Simulation summary

Cu(P(CH3)3)(acac) + O2 thermal ALD process for Cu on Cu(111), doses: 10 Pa for 2 s then 100 Pa for 10 s, with 5 s purges, acac: acetylacetonate by a mean-field microkinetic model on r2SCAN+rVV10//rev-vdW-DF2 (worse than guessing on published processes) (remark: this model missed its lab check; the growth of metal is probably false, as such processes give oxides; the model has no sink for the precursor's carbon, so any that stays limits growth; saturation is unsure, as dense layers rebuild the surface; self-limited growth; growth that counts as self-limited may still rise with the dose) => net growth per cycle (GPC) of Cu at 200 °C 19 atoms/nm²